Calculated properties

Q: What does r²SCAN+rVV10 give for Hf1 I6 Rb2 (space group P21/c)?
A: The formation energy is -1.39 eV per atom.

Q: What does r²SCAN+rVV10 give for BiZrO3(IO3) (space group P21/c)?
A: The formation energy is -1.79 eV per atom.

Q: What does r²SCAN+rVV10 give for H1 I1 O1 Zn1 (space group Cc)?
A: The formation energy is -1.02 eV per atom.

Task: estimate the HSE06 result for CaZnNCl (space group P-3m1).
Answer: formation energy -1.11 eV per atom

Task: estimate the HSE06+D3 result for Hg2 P2 Se6 (space group R-3).
Answer: formation energy -0.19 eV per atom

Q: What does r²SCAN give for ordered Hf0.5Zr0.5O2 (space group P21/c)?
A: The formation energy is -3.72 eV per atom.

Task: estimate the r²SCAN result for Ga8 Mo3 Pa3 (space group Immm).
Answer: formation energy -0.31 eV per atom

Task: estimate the r²SCAN result for Ba3 Ge1 S4 (space group R3m).
Answer: formation energy -1.90 eV per atom

Q: What does r²SCAN+D4 give for CdCl2·2H2O (space group C2/m)?
A: The formation energy is -1.17 eV per atom.

Task: estimate the r²SCAN result for KHf3N4 (space group R-3m).
Answer: formation energy -1.66 eV per atom

Task: estimate the r²SCAN result for Be1 N2 W1 (space group R3m).
Answer: formation energy -0.91 eV per atom

Task: estimate the r²SCAN result for Lu2 Ni2 Zn15 (space group R-3m).
Answer: formation energy -0.23 eV per atom

Task: estimate the r²SCAN result for SrSn2 (space group P63mc).
Answer: formation energy -0.60 eV per atom

Task: estimate the r²SCAN result for Ge1 Mo2 Ti4 Zn1 (space group P4/mmm).
Answer: formation energy -0.37 eV per atom

Task: estimate the r²SCAN result for As2 Cs1 Ir1 Ru1 (space group P42/mmc).
Answer: formation energy -0.58 eV per atom

Task: estimate the r²SCAN result for K1 N2 Ta1 (space group I-42d).
Answer: formation energy -1.11 eV per atom